{"formula": "Ni4Fe", "sg": "I4/m, #87", "case": "(121) facet, Ni4Fe termination above Ni4Fe", "xc": "DFT (r2SCAN)", "E_vac − EF [eV]": 4.97, "expt.": "Ni4Fe (Fm-3m): work function 5 eV"}
{"formula": "CuPdLa", "sg": "P-6m2, #187", "case": "(0001) facet, half a layer of La termination above PdCu", "xc": "DFT (r2SCAN)", "E_vac − EF [eV]": 2.16}
{"formula": "tetragonal Mo5Si3", "sg": "I4/mcm", "case": "(110) surface, ending in 2 Si over 2 Mo", "xc": "DFT (r2SCAN)", "E_vac − EF [eV]": 4.83}
{"formula": "Zn3PtCa3", "sg": "C2/m, #12", "case": "(100) facet, Ca termination above Zn", "xc": "DFT (r2SCAN)", "E_vac − EF [eV]": 2.89}
{"formula": "AlHf4Si4", "sg": "C2/m, #12", "case": "(11-2) facet, Al termination above Si", "xc": "DFT (r2SCAN)", "E_vac − EF [eV]": 4.25}
{"formula": "MgSrSi2", "sg": "Pnma, #62", "case": "(100) facet, Mg termination above Si", "xc": "DFT (r2SCAN)", "E_vac − EF [eV]": 3.66}
{"formula": "Ag2Na", "sg": "Fd-3m, #227", "case": "(111) facet, half a layer of Ag termination above Na", "xc": "DFT (r2SCAN)", "E_vac − EF [eV]": 3.07}
{"formula": "GaPtO2", "sg": "R-3m, #166", "case": "(01-12) facet, O termination above PtGa", "xc": "DFT (r2SCAN)", "E_vac − EF [eV]": 4.79}
{"formula": "In2Pd4YCa", "sg": "P-6m2, #187", "case": "(10-11) facet, half a layer of In termination above Y", "xc": "DFT (r2SCAN)", "E_vac − EF [eV]": 3.24}
{"formula": "YAl2Ge2", "sg": "P-3m1", "case": "(10-12) surface, ending in Ge over Al", "xc": "DFT (r2SCAN)", "E_vac − EF [eV]": 4.16}
{"formula": "SrHg3", "sg": "P63/mmc", "case": "(10-10) surface, ending in 2 Hg over Hg", "xc": "DFT (r2SCAN)", "E_vac − EF [eV]": 3.59}
{"formula": "Sr6Rh5O15", "sg": "R32", "case": "(21-31) surface, ending in O (out of RhO2) over Sr (out of SrO), half a plane of O, Rh, SrO, RhO, 2 O and RhO2", "xc": "DFT (r2SCAN)", "E_vac − EF [eV]": 3.89}